Simulation summary

rVV10 run on 2Ha-tantalum(IV) selenide finished: lowest zone-center optical phonon frequency (negative if imaginary) = 15.96 1/cm